compound	method	remark	refractive index (633 nm)
glassy B$_{30}$C$_{55}$N$_{10}$Si$_{5}$ (ρ = 2.937 g/cm³)	r²SCAN with HSE06's shift	a learned potential made the glass; this method failed a lab check: refractive index	2.819
glassy B$_{0.2}$C$_{0.27}$N$_{0.18}$H$_{0.35}$ (ρ = 2.820 g/cm³)	r²SCAN with HSE06's shift	a learned potential made the glass; this method failed a lab check: refractive index	2.379
glassy B$_{42}$C$_{48}$Si$_{10}$ (ρ = 2.847 g/cm³)	r²SCAN with HSE06's shift	a learned potential made the glass; this method failed a lab check: refractive index	3.083
glassy Ga$_{2}$O$_{3}$/In$_{2}$O$_{3}$-doped ZnO (14.8 mol% Ga$_{2}$O$_{3}$ and 3.6 mol% In$_{2}$O$_{3}$)	r²SCAN with HSE06's shift	a learned potential made the glass	1.988
glassy Si$_{0.72}$La$_{0.28}$O$_{1.47}$N$_{0.26}$	r²SCAN with HSE06's shift	a learned potential made the glass	1.739
glassy Si$_{0.4}$C$_{0.4}$N$_{0.2}$ (ρ = 2.965 g/cm³)	r²SCAN with HSE06's shift	a learned potential made the glass; this method failed a lab check: refractive index	2.773
glassy SiO$_{2}$-B$_{2}$O$_{3}$-TiO$_{2}$ (molar ratio 64.5:29:6.5)	r²SCAN with HSE06's shift	a learned potential made the glass	1.493
glassy B$_{0.22}$C$_{0.21}$N$_{0.22}$H$_{0.35}$ (ρ = 2.696 g/cm³)	r²SCAN with HSE06's shift	a learned potential made the glass; this method failed a lab check: refractive index	2.194